Formula & Case & Theory & Remark & net spin within the atom's Voronoi cell [electrons] \\
\hline
ZB gallium monoarsenide & pair made of a missing As atom and a missing Ga atom, charge -1, spin 1/2, about Cs symmetry, nucleus: Ga with 3 As at 2.40 to 2.41 Å, 4.24 Å from the atom with the most spin, mean of 2 alike & DD-PBE0 on HSE06 geometries & this charge is never the stable one & 0.093 \\